{"compound": "Ba2Ag2ZnO2Se2", "space_group": "I4/mmm", "method": "HSE06", "formation energy [eV/atom]": -1.51}
{"compound": "Mg3S2Se", "space_group": "Cm", "method": "PBEsol", "formation energy [eV/atom]": -1.34}